Simulation summary

Calculations on the Mg_In-Vac_P associate in InP (charge +2, atom: P with 1 Mg at 2.44 Å and 3 In at 2.53 to 2.57 Å, 2.4 Å from the defect) with r²SCAN yield a ground-state q_Bader(P) of -1.12 e and a shift in the QTAIM atomic charge of P from its value in the defect-free crystal of -0.30 e.

With r2SCAN on r2SCAN+rVV10 geometries, we obtain for a P atom (bonded to 3 O and C) of intact adsorbed BuPO3H2 on amorphous SiO2 with 4.1 F atoms/nm² (θ = 0.69 nm⁻²) (remark: one small patch, and a learned potential made the glass; the surface is metastable, as it has a lower form) a ground-state partial charge on P from Bader analysis of 3.46 e, a Bader atomic charge q(P) in the core-hole final state, hole charge counted of 2.79 e and a ΔN_Bader of the adsorbate (core-hole state minus ground state, overestimates charge transfer) of 0.12.

With r²SCAN, we obtain for the P_Si-Vac_O associate in zircon-type HfO4Si (charge -3, atom: P with 1 O at 1.71 Å and 2 Hf at 2.42 to 2.56 Å, part of the defect) a ground-state q_Bader(P) of -0.04 e.

Calculations on P at an W site in a-W4N (avg. over sites) with r²SCAN (remark: a learned potential made the glass) yield a Bader charge on the P atom of -1.01 e, a volume assigned to phosphorus by Bader partitioning of the charge density of 16.2 Å3, a local magnetic moment of P of 0 μB and a shortest P–X distance (X = any atom) of 2.42 angstrom.

Calculations on the P_i defect in Si2V (No. 180) (ground-state configuration, P adjacent to 4 Si and 4 V) with r²SCAN yield a Bader charge on P of -2.35 e and a phosphorus atomic volume V from Bader partitioning of 17.5 Å3.

With r²SCAN, we obtain for P at an Ta site in a-Cu50Ta50 (avg. over sites) (remark: a learned potential made the glass) a Bader charge on the P atom of -1.29 e, a volume assigned to phosphorus by Bader partitioning of the charge density of 17.5 Å3, a local magnetic moment of P of 0 μB and a shortest P–X distance (X = any atom) of 2.40 angstrom.